Computed values

BaPdAs, (11-20)-cut slab, about 9 Å thick, with platinum in place of the outermost palladium by PBEsol+DMFT => computed band gap Eg 0.0 eV
Ni2GaS3(0 1 0) surface [Cc], t_film = 5.4 Å by HSE06 hybrid DFT => computed band gap Eg 0.0 eV
BaCaCuN [Cmcm] by r2SCAN meta-GGA => computed band gap Eg 0.0 eV
SrPt4Ga2 [P42/mnm] by optB88-vdW => computed band gap Eg 0.0 eV
Ca3Cu3Ga6SnSi2 [C2] by r2SCAN meta-GGA => computed band gap Eg 0.0 eV
ZrV4Ru5 [P4/mmm], (110) surface, 4.2 Å film by r2SCAN meta-GGA => computed band gap Eg 0.0 eV
Co3PdNi [R3m] by MGGAC => computed band gap Eg 0.0 eV
Ag4CuIn [Amm2], (010) surface, 4.4 Å film by HSE06 hybrid DFT => computed band gap Eg 0.0 eV